AlGa2P3 [Cmc2_1, orthorhombic] (Cmc21 site ordering, fraction of unlike pairs = 56%) was studied in GFN1-xTB (tight binding), where its E − E(Cmc21 order, 44% unlike pairs) equals -7.486 meV atom⁻¹.